Simulation summary

formula	symmetry	case	method	result
ordered Sb2Se2.625S0.375	P-1	gap: HSE06, wavelength: 589, thickness: 500	r²SCAN+rVV10 with independent particles and HSE06's gap	difference in optical absorption threshold between polarizations 0.18 eV; optical absorption coefficient α at 589 nm 20.26 per μm; theoretical maximum solar cell efficiency for a film 500 nm thick 27.8 %; ion-clamped dielectric constant within the independent-particle approximation (IPA) 14.34
barium strontium oxide (BaSr2O3)	P-3m1	gap: HSE06, wavelength: 589, thickness: 500	r²SCAN with independent particles and HSE06's gap	difference in optical absorption threshold between polarizations 0.02 eV; optical absorption coefficient α at 589 nm 0.00 per μm; theoretical maximum solar cell efficiency for a film 500 nm thick 0.0 %; ion-clamped dielectric constant within the independent-particle approximation (IPA) 3.49; Abbe number (νd) 31.6
lithium magnesium gallium fluoride (LiMgGaF6)	P4_2nm	gap: HSE06, wavelength: 589, thickness: 500	r²SCAN+rVV10 with independent particles and HSE06's gap	difference in optical absorption threshold between polarizations 0.42 eV; optical absorption coefficient α at 589 nm 0.00 per μm; theoretical maximum solar cell efficiency for a film 500 nm thick 0.0 %; ion-clamped dielectric constant within the independent-particle approximation (IPA) 2.01; Abbe number (νd) 118.7
bismuth aluminum telluride (BiAlTe)	Pnma	gap: HSE06, wavelength: 589, thickness: 500	r²SCAN+rVV10 with independent particles and HSE06's gap	difference in optical absorption threshold between polarizations 0.34 eV; optical absorption coefficient α at 589 nm 13.82 per μm; theoretical maximum solar cell efficiency for a film 500 nm thick 28.0 %; ion-clamped dielectric constant within the independent-particle approximation (IPA) 11.70
gadolinium molybdenum oxide (Gd2MoO6)	C2/c	gap: HSE06, wavelength: 589, thickness: 500	r²SCAN+U with independent particles and HSE06's gap	difference in optical absorption threshold between polarizations 0.08 eV; optical absorption coefficient α at 589 nm 0.00 per μm; theoretical maximum solar cell efficiency for a film 500 nm thick 0.3 %; ion-clamped dielectric constant within the independent-particle approximation (IPA) 4.66; Abbe number (νd) 24.5
tetragonal spinel Mn2TiO4	-	gap: HSE06, wavelength: 589, thickness: 500	r²SCAN+U with independent particles and HSE06's gap	difference in optical absorption threshold between polarizations 0.09 eV; optical absorption coefficient α at 589 nm 0.00 per μm; theoretical maximum solar cell efficiency for a film 500 nm thick 4.0 %; ion-clamped dielectric constant within the independent-particle approximation (IPA) 4.61; Abbe number (νd) 13.4